First-principles data

DFT-HSE06 gives AlKTe2 in I4/mcm, no. 140 a theoretical band gap of 2.5 eV.
DFT-HSE06 gives Ga4SnC4 in P63mc a theoretical band gap of 1.3 eV.
DD-r2SCANH predicts that ordered K0.5Li0.5F in C2/c, no. 15 has a theoretical band gap of 12.8 eV.
DFT-r2SCAN gives Lu31SbO64 in Cm, no. 8 a theoretical band gap of 3.3 eV.